When orthorhombic ordered In$_{0.5}$Al$_{0.5}$N(100) in No. 33 is calculated with r2SCAN+rVV10, the ionisation energy is 5.4 eV. We ran r²SCAN on the (11-20) surface of Ca3SiO in R-3m and found that its ionisation energy is 2.0 eV. When the (100) surface of PbGe12Si11O48 in C2 is calculated with r²SCAN, the ionisation energy is 6.5 eV. When the (010) surface of K5NbO5 in C2/c is calculated with r²SCAN, the ionisation energy is 2.6 eV.